rhombohedral AlPt6Ba2P (R-3m), (11-20) surface, 9.8 Å film by WC (remark: doubtful: it includes the strain energy of another functional's geometry) → surface energy per unit area 1.26 J/m2
orthorhombic Sr2OTe (Cmcm), (110) surface, 12.2 Å film by r2SCAN+D3(BJ)-ATM → surface energy per unit area 0.80 J/m2
orthorhombic NiRb2S2 (Immm), (010) surface, 10.7 Å film by BLYP+U (remark: doubtful: it includes the strain energy of another functional's geometry) → surface energy per unit area 0.55 J/m2
trigonal Ni5Pd (P-3m1), (10-10) surface, 8.8 Å film by DFT-HSE06 (remark: doubtful: it includes the strain energy of another functional's geometry) → surface energy per unit area 1.69 J/m2
hexagonal CuAu2 (P-62m), (10-10) surface, 19.5 Å film by EAM (force field) → surface energy per unit area 1.33 J/m2
orthorhombic CuBa2O3 (Immm), (100) surface, 7.5 Å film by DFT-PBEsol → surface energy per unit area 0.96 J/m2
tetragonal Al3V4 (I4/mmm), (100) surface, 4.7 Å film by DFT (LDA) (remark: doubtful: it includes the strain energy of another functional's geometry) → surface energy per unit area 2.58 J/m2
hexagonal SnPd (P63/mmc), (11-20) surface, 4.1 Å film by SevenNet-l3i5 (machine-learned potential) → surface energy per unit area 0.68 J/m2
orthorhombic AlIn2As3 (C2221), (110) surface, 16.9 Å film by PET-OMAD-S (machine-learned potential) → surface energy per unit area 0.81 J/m2
LaRhPdP2 (P4/nmm), (100) surface, 4.2 Å film by TM (remark: doubtful: it includes the strain energy of another functional's geometry) → surface energy per unit area 1.44 J/m2
LiLa2TaO6 (R-3), (11-20) surface, 8.5 Å film by MACE-MPA-0 (machine-learned potential) (remark: doubtful: the cells may differ in a second way, such as a distortion that only some of them made, so their differences needn't come from the stated change) → surface energy per unit area 0.76 J/m2
SnPtGe (F-43m), (110) surface, 6.6 Å film by WC (remark: doubtful: it includes the strain energy of another functional's geometry) → surface energy per unit area 0.83 J/m2
Hf2CSb (P63/mmc), (11-20) surface, 8.4 Å film by r2SCAN+SOC (remark: doubtful: it includes the strain energy of another functional's geometry) → surface energy per unit area 1.76 J/m2
tetragonal PtCaBa (P4/nmm), (100) surface, 9.4 Å film by optPBE-vdW (remark: doubtful: it includes the strain energy of another functional's geometry) → surface energy per unit area 0.49 J/m2
cubic Fe (Fm-3m), (111) surface, 9.8 Å film by PET-OMat-S (machine-learned potential) → surface energy per unit area 2.49 J/m2 [experimental value: Fe (Im-3m): mean surface energy 2.1 J/m² (generally measured just below the melting point)]
tetragonal AgPd2Sr2 (P4/mbm), (100) surface, 7.4 Å film by DFT-PBEsol → surface energy per unit area 0.79 J/m2